Computed values

Calculations on the band of the Si-O stretch of OH bonded to Si (mixed with the bend of OH bonded to Si; motion of the slab's own bonds; one mode per cell) at the reacting site after the step O-HfCl3* + H → O-HfCl2* + HCl (earlier: HfCl4 binds at O-H and loses Cl as HCl) on α-cristobalite SiO2(101) with 4.9 single silanols per nm² (1.6 nm² cell) with r2SCAN+rVV10 (remark: the product may have lower forms; less sure, as it couples to atoms that were held) yield a share of the named motion in the band of 55 %.